C14H10N2O4PtS4 (P-1, triclinic) / r²SCAN+rVV10 / average QTAIM charge of N: -1.38 e / average QTAIM charge of H: 0.22 e / average QTAIM charge of Pt: 0.25 e / average QTAIM charge of C: 0.39 e / average QTAIM charge of O: -1.19 e / average QTAIM charge of S: -0.09 e
Ca2FePt2 (Immm, orthorhombic) / r²SCAN / average QTAIM charge of Ca: 1.37 e / average QTAIM charge of Fe: 0.24 e / average QTAIM charge of Pt: -1.49 e